First-principles data

PBEsol ΔSCF on r²SCAN+rVV10 geometries predicts that an N atom (in C8H18N2W; bonded to C and W; one of 2 alike) of the adsorbed product of the step O-H* + O-W(NtBu)2(NMe2)* → (O)2W(NtBu)2* + HNMe2 (earlier: W(NtBu)2(NMe2)2 binds at O-H and loses NMe2 as HNMe2) on a-SiO<sub>2</sub> (4.1 OH/nm²) (coverage 0.69 per nm²) (remark: not checked against measurements; one small patch, and a learned potential made the glass; the surface is metastable, as it has a lower form; the product may have lower forms) has a core-level N 1s binding-energy shift (relative to N bonded to C and W in gaseous W(NtBu)2(NMe2)2) of 0.78 eV.